Computed values

Formula & System & Method & Remark & Energy relative to the polar phase [meV per 8-atom cell] \\
\hline
monolayer HfOI2 in the NbOI2 structure & high-symmetry nonpolar form, relaxed lattice & r2SCAN meta-GGA & not checked against measurements; it has no polar well & 0.0 \\